DFT results

Task: estimate the PBEsol result for chalcopyrite CuGaTe₂ (space group I4̄2d) (+1.5% axial strain along [001] at fixed cross-section) (remark: without LO-TO splitting).
Answer: top zone-centre optical mode 201 cm-1

Task: estimate the r2SCAN+rVV10 result for Al1 Co1 Si1 (space group P4/nmm).
Answer: volume 13.0 Å^3/atom

Q: What does PBEsol give for Cu1 Ga7 (space group Fm3̄m)?
A: The theoretical bandgap is 0.00 eV.

Q: What does PBEsol+U give for Hg1 Mg2 S1 Te3 Zn1 (space group Cm)?
A: The mh* (harmonic average over directions) is 0.287 m_0 and the ΔE_mix vs. I4̄2m Mg₂HgZnS₄ and I4̄2m Mg₂HgZnTe₄ is 16.51 meV atom⁻¹.

Task: estimate the PET-OMAD-S (machine-learned potential) result for Pb3Zn2Te5 (space group C2/m).
Answer: lowest optical phonon frequency at Γ (imaginary shown as negative) -49.54 cm-1

Task: estimate the PBEsol+DMFT result for Ge1 S4 Si3 V4 (space group I4̄2m).
Answer: theoretical bandgap 0.00 eV

Task: estimate the optPBE-vdW result for Mg4SbPN6 (space group Cm).
Answer: volume 12.5 Å^3/atom

Q: What does MACE-MPA-0 (machine-learned potential) give for Ga1 In3 P3 Sb1 (space group R3m)?
A: The compression modulus is 62 GPa.

Task: estimate the r2SCAN result for Al1 As1 Ga1 Sb1 (space group R3m).
Answer: ΔHf -0.36 eV/atom

Task: estimate the HSE06 result for Al1 Ga2 N2 Sb1 (space group Cm).
Answer: ΔHf -0.32 eV/atom

Q: What does r2SCAN give for HgZn4Se4Te (space group Imm2)?
A: The volume is 25.1 Å^3/atom.

Q: What does PET-OMAD-S (machine-learned potential) give for Al2 Bi1 P1 (space group Pmc2₁)?
A: The lowest optical phonon frequency at Γ (imaginary shown as negative) is 37.28 cm-1, the directionally averaged lattice thermal conductivity κL at room temperature is 11.49 W/m-K and the directionally averaged lattice thermal conductivity at room temperature without isotope scattering is 11.49 W/m-K.